Calculated properties

Calculations on silicon–carbon bond cleavage by the F⁻ ion in water for SiC or SiCO modeled as the cluster Si(CH₂SiH₃)(OH)₂-CH₂SiH₃ (3 further explicit waters, etchant at 1 mol/L, associative path) with ωB97M-V/SMD//B3LYP-D4 (remark: this method missed its lab check) yield a gas-phase electronic part of the Gibbs energy barrier at 25 °C of -43.1 kJ/mol, a continuum solvation part of the Gibbs energy barrier at 25 °C of 117.7 kJ/mol, a zero-point part of the Gibbs energy barrier at 25 °C of 7.4 kJ/mol, a thermal enthalpy part of the Gibbs energy barrier at 25 °C of -3.5 kJ/mol and an entropic (-TΔS) part of the Gibbs energy barrier at 25 °C of 63.5 kJ/mol.
With rev-vdW-DF2, we obtain for CCHCH₂O* + O* -> CCHCHO* + OH* on Co (0001) (remark: this method missed its lab check) an activation barrier from the separately adsorbed reactants of 1.11 eV.
Calculations on wurtzite GaN with Sc on 8.33% of the cation sites ((0001) film at +3% biaxial strain, one quasi-random Ga44Sc4N48 cell) with r2SCAN meta-GGA (remark: not checked against measurements) yield a static permittivity perpendicular to c (at fixed strain) of 10.91 and a static permittivity along c (at fixed strain) of 11.90.
With r2SCAN meta-GGA, we obtain for an ordered alloy with C on 1 of 8 Si sites in Si [Fd3̄m, cubic] (neutral Si7C cell of symmetry P-43m, in shear on (111) along [11-2], other stresses relaxed) (remark: not checked against measurements; earlier instabilities weren't tested) an ideal shear strength (first peak of the true stress) of 8.78 GPa, an engineering shear strain at the peak stress of 26.5 % and a change in the ideal shear strength from the pure host's of -7.2 %.
Calculations on an isolated system of one neutral bromine atom and one neutral lanthanum atom (lowest electronic state found, relative to the separate atoms) with scalar-relativistic Hartree-Fock (remark: not checked against measurements) yield an interaction energy (1.3 Å apart) of 83.27 eV, an interaction energy (1.4 Å apart) of 57.79 eV, an interaction energy (1.5 Å apart) of 40.03 eV, an interaction energy (1.6 Å apart) of 27.15 eV, an interaction energy (1.8 Å apart) of 11.53 eV and an interaction energy (2 Å apart) of 3.466 eV.
Calculations on bis(cyclopentadienyl)cobalt adsorbed on a-SiO₂ (4.1 OH/nm²) (1.45 nm² cell, gas at 10 Pa) with transition-state theory on r2SCAN+rVV10 (remark: not checked against measurements; one patch of a glass that a learned potential made; the slab has a lower form) yield a log10 of the equilibrium fractional coverage by the intact molecule, ignoring reactions (250 °C) of -5.3.
With ωB97X-D3(BJ), we obtain for the gas-phase reaction Ru(C2H5)Cp(CO) + B(OH)(OSiH3)2 → RuH(OB(OSiH3)2)(C2H5)Cp(CO) (second reactant: a molecular model of boron's hydroxyl; surface modeled: silica) a Hirshfeld charge on the Ru in the first reactant of 0.29 e, a H-O distance (reacting bond in the second reactant) of 0.96 Å and a H-O Mayer bond order (reacting bond in the second reactant) of 0.91.
With r2SCAN meta-GGA, we obtain for an O vacancy near the interface of orthorhombic Hf0.5Zr0.5O2(100) on amorphous Al2O3 (0.7 Å into the amorphous Al2O3 from interface 1, total charge +1, reaction: H in the O vacancy → the vacancy + H on a nearby anion) (remark: one path at one site in one model; only H's modes are counted; not checked against measurements) a zero-point correction to the forward barrier (with hydrogen) of -0.049 eV, a zero-point correction to the forward barrier (with deuterium) of -0.035 eV, a zero-point correction to the reverse barrier (with hydrogen) of -0.122 eV, a zero-point correction to the reverse barrier (with deuterium) of -0.086 eV, a zero-point correction to the reaction energy (with hydrogen) of 0.073 eV and a zero-point correction to the reaction energy (with deuterium) of 0.051 eV.
Calculations on a C atom (bonded to 2 O and C, and to Ir of the surface) of intact adsorbed CF3COOH on bare Ir(111) (coverage 0.98 per nm²) with r2SCAN ΔSCF on r2SCAN+rVV10 geometries (remark: not checked against measurements) yield a core-level C 1s binding-energy shift (relative to C bonded to 2 O and C in gaseous CF3COOH, after adding the adsorbate-free surface's work function) of -4.41 eV, an initial-state part of the C 1s shift (relative to C bonded to 2 O and C in gaseous CF3COOH, after adding the adsorbate-free surface's work function) of -0.38 eV and a final-state (screening) part of the C 1s shift (relative to C bonded to 2 O and C in gaseous CF3COOH, after adding the adsorbate-free surface's work function) of -4.03 eV.
Calculations on the (P_Si + Nᵢ) complex in 4H-SiC (4H polytype, charge +1, spin 1/2, on the quasi-cubic site of Si, about C1 symmetry, nucleus: Si with 4 C at 1.82 to 1.89 Å, 1.82 Å from the atom with the most spin) with HSE06 hybrid DFT (remark: the isotropic part lacks core polarization) yield an isotropic ²⁹Si hyperfine coupling a of 32.0 MHz and an axial ²⁹Si hyperfine coupling b (A∥ = a + 2b) of 1.17 MHz.
Calculations on Te_O in monoclinic HfO₂ [P2₁/c, monoclinic] (on the O site with 3 Hf neighbours at a mean 2.08 Å, net spin 1 μB at charge +3 and 0 μB at charge +2, in a metastable form at charge +3) with HISS (remark: it has rearranged away from the named sites; one charge is never the lowest (negative U); the host also self-traps holes; such barriers missed their lab check, and real ones can be far lower) yield a classical capture barrier from the configuration-coordinate curves (hole capture at charge +2) of 0.50 eV and a Marcus capture barrier (hole capture at charge +2) of 0.39 eV.
Calculations on a Zn atom (neighbours O at 2.00, 2.05, 2.12, 2.19 and 2.33 Å; H at 1.67 Å; nearest metal Ga at 2.82 Å; 1.67 Å from the defect) at interstitial H (charge -1; as H on metal; nearest metals Zn at 1.7 Å, Ga at 1.8 Å, Zn at 2.2 Å, Ga at 2.9 Å and Ga at 3.1 Å) in underdense amorphous InGaZnO₄ of density 5.53 g/cm³ with r2SCAN meta-GGA (remark: such values missed their lab check; a learned potential made the glass; usually not the lowest form at this charge; the sign means little, as η is near 1) yield a quadrupole coupling C_Q of ⁶⁷Zn of -14.1 MHz and a field-gradient asymmetry η of 1.
Calculations on Hf₀.₅Zr₀.₅O₂:La (Pca2₁, 6.25% cation-site substitution, 1.56% of O sites vacant for charge balance) ((111) film at 0% biaxial strain, one quasi-random Hf15Zr15La2O63 cell, uniform polarization reversal through the tetragonal structure) with r2SCAN+rVV10 (remark: not checked against measurements; the tetragonal structure is distorted) yield a switching barrier of 59.6 meV per formula unit, an energy of the reversed state relative to the start, with the dopants left in place of 45.0 meV per formula unit, a spontaneous polarization (half the charge switched along c) of 47.3 μC/cm² and a spontaneous polarization (normal to the film) of 27.5 μC/cm².
Calculations on CO2 adsorbed on Si-terminated hexagonal MoSi2(10-11) with r2SCAN+rVV10//rev-vdW-DF2 (remark: the same calculation in rev-vdW-DF2 missed its lab check on binding energies) yield a harmonic free energy of adsorption at 10 Pa (200 °C) of 0.51 eV, a harmonic free energy of adsorption at 10 Pa (300 °C) of 0.77 eV and a harmonic free energy of adsorption at 10 Pa (400 °C) of 1.02 eV.
With r2SCAN meta-GGA, we obtain for Ag_C in tantalum carbide TaC [Fm3̄m, cubic] (remark: not checked against measurements) a solution energy (against bulk Ag and diamond) of 6.14 eV.
With B3LYP-D4/C-PCM, we obtain for the second transition state in the aqueous cleavage of the Si-C bond of Si(OH)3-CH(SiH3)2 (a cluster model of SiC or SiCO) by F⁻ (3 further explicit waters, etchant at 1 mol/L, associative path; at this point: Si-C breaks and H transfer) a Si-C distance (bond to the leaving group) of 2.851 Å and a magnitude of the imaginary frequency of 175 cm-1.
With RPA@PBEsol//r2SCAN+rVV10, we obtain for MeNH2 adsorbed on bare TiN(100) (coverage 0.86 per nm², intact) (remark: not checked against measurements) an adsorption energy (negative if bound) of -0.97 eV.
Calculations on [Hf(C₄H₃O₆)(OH)(H₂O)₃]⁰(aq) (capped octahedral, singlet, ligand bound by 1 alcohol O and 2 carboxyl O, protonated at alcohol O; ligand, in any protonation state: L-tartrate) with B3LYP-D4/C-PCM with no outer waters yield a highest harmonic wavenumber of 3833 cm-1.
With transition-state theory with Eckart tunneling on PBE0-D3(BJ)//ωB97X-D3(BJ), we obtain for the gas-phase protolysis MoOCl4 + (CH3)2NNH2 → MoO(CH3N(CH3)NH)Cl3 + HCl (remark: the same calculation in ωB97M-V missed its lab check on rates; overstated, as the saddle lies below the reactants) a log10 of the rate constant in cm³ molecule⁻¹ s⁻¹ (100 °C, high-pressure limit) of -9.8, a log10 of the rate constant in cm³ molecule⁻¹ s⁻¹ (200 °C, high-pressure limit) of -10.8, a log10 of the rate constant in cm³ molecule⁻¹ s⁻¹ (300 °C, high-pressure limit) of -11.6 and a log10 of the rate constant in cm³ molecule⁻¹ s⁻¹ (400 °C, high-pressure limit) of -12.2.
With RPBE on rescaled rev-vdW-DF2 geometries, we obtain for substitutional N on one Al site 2.9 Å below the Al-terminated NiAl(100) surface (N relaxes off the site) (remark: the same calculation in rev-vdW-DF2 missed its lab check on pure metals; the clean slab may be magnetic; run without spin, though it may be magnetic; a host atom moved far off its site; metastable, as a structure with a displaced host atom lies lower) a substitution energy (N taken from gaseous NH3 minus 3/2 H2, Al returned to solid Al) of 3.45 eV.
Calculations on an inhibitor layer of N,N-dimethylaniline (bound by PhNMe2 → C8H10N* + ½ H2) on Cu(111) (clean surface) (1.48 nm² cell) with rev-vdW-DF2//r2SCAN+rVV10 (remark: r2SCAN+rVV10 missed its lab check on layers' densities and losses; the full layer is unfavourable at 200 °C and 100 Pa; this layer may not form) yield a reaction energy per added molecule (from 1.3 to 2 per nm²) of 0.02 eV and a reaction energy per added molecule (from 2 to 2.7 per nm²) of 0.32 eV.
With rev-vdW-DF2, we obtain for surface-bound PH on silicon-terminated NiSi₂(111) (remark: this method missed its lab check) a formation energy (against PH3(g) and H2(g)) of -0.63 eV.
Calculations on Cd_Ga in monoclinic Ga₂O₃ (charge -1, on the Ga site with 6 O at 1.94 to 2.07 Å, atom: O with 2 Ga at 1.80 Å and 1 Cd at 2.14 Å, 2.1 Å from the defect) with r2SCAN ΔSCF (remark: such values missed their lab check) yield a core-level O 1s binding-energy shift (relative to the same site in the perfect crystal) of -0.95 eV, a core-level O 1s binding-energy shift (relative to the mean over O's sites in the perfect crystal) of -0.82 eV, an initial-state part of the O 1s shift (relative to the same site in the perfect crystal) of -0.94 eV and a final-state (screening) part of the O 1s shift (relative to the same site in the perfect crystal) of -0.01 eV.
With r2SCAN + Landauer transport, we obtain for the Ru(101̄0)/F/Ru(101̄0) sandwich (hcp Ru, 6.9 F atoms per nm²) (listed from the bottom up, close-packed rows parallel) (remark: this method missed its lab check on sharp joins of pure metals; an idealized interface; a lower structure may exist) a specific resistance of 0.715 fΩ m², a mean electron reflection probability of 50.3 % and a Landauer conductance per area of 0.7035 ×10¹⁵ S/m².
Calculations on an In atom (bonded to 5 O; 2.71 Å from the defect) at interstitial H (charge +1; as a hydroxyl; nearest metals Zn at 2.5 Å, In at 2.5 Å, In at 2.7 Å, In at 2.7 Å and In at 2.8 Å) in amorphous indium zinc oxide with an atomic In:Zn ratio of 1:2 with r2SCAN meta-GGA (remark: such values missed their lab check, which had only other elements; a learned potential made the glass) yield a quadrupole coupling C_Q of ¹¹⁵In of 213 MHz and a field-gradient asymmetry η of 0.48.
Calculations on a surface O atom (bonded to 3 Al; 0.1 Å below the surface's top heavy atom; one of 21 alike) of bare alpha-Al₂O₃ (0001) with PBEsol ΔSCF on r2SCAN+rVV10 geometries yield a core-level O 1s binding energy (from the vacuum level, calibrated to one measured line) of 535.60 eV and a core-level O 1s binding-energy shift (relative to the substrate's own line) of 0.14 eV.
With r2SCAN meta-GGA, we obtain for CrB-type VB [Cmcm] (r2SCAN structure, axes c < a < b) a ballistic conductance per area (across the (111) plane) of 0.541 ×10¹⁵ S/m².
With optB88-vdW//rev-vdW-DF2, we obtain for the reaction Mo((CH3)3CN)(N(CH3)2)* → Mo(N(CH3)2)* + (CH3)3CN* on Si-terminated Mo3Si(110) (remark: the same calculation in rev-vdW-DF2 missed its lab check; the barrier may be too low, as DFT didn't follow the whole path) an activation barrier from the adsorbed reactant of 1.06 eV.
Calculations on the elementary step SiH₄* → SiH₃* + H* on Cl-covered Rh(111) with 4.0 preadsorbed Cl atoms per nm² (1.01 nm² cell) with RPBE//rev-vdW-DF2 (remark: an adsorbed state may be short-lived; no saddle was found on the path; further bonds break past the saddle) yield an energy of the proposed path's top above the separately adsorbed products of 1.53 eV.
Calculations on the gas-phase reaction Zr(nPr)Cl3 → ZrHCl3 + propene with CCSD(T)//PBE0-D3(BJ) (remark: not checked against measurements) yield a reaction enthalpy at 298 K of 129.7 kJ/mol.
Calculations on the fourth transition state in the aqueous cleavage of the Si-N bond of Si(NHSiH3)2F-NHSiH3 (a cluster model of silicon nitride) by water (helped by ethylenediamine) (3 further explicit waters, etchant at 1 mol/L, associative path; at this point: Si-N breaks and H transfer) with ωB97M-V/SMD//B3LYP-D4 yield a Si-N Wiberg bond order (bond to the leaving group) of 0.33, an intrinsic atomic orbital charge on the central Si of 1.78 e and an intrinsic atomic orbital charge on the leaving N of -0.94 e.
Calculations on monoclinic (P21/c) Hf0.5Zr0.5O2 with Ce on 9.38% of the cation sites (stress-free, one quasi-random Zr15Hf14Ce3O64 cell) with r2SCAN meta-GGA yield a mean static permittivity (at fixed strain) of 20.3, a lowest principal static permittivity (at fixed strain) of 17.3, a middle principal static permittivity (at fixed strain) of 20.8 and a highest principal static permittivity (at fixed strain) of 22.8.